Q: What does r2SCAN meta-GGA give for diffusion of the interstitial N along the (211) twin boundary in C11b MoSi2 (remark: not checked against measurements)?
A: The segregation energy from the same defect in bulk MoSi2 (negative if bound) is -2.37 eV.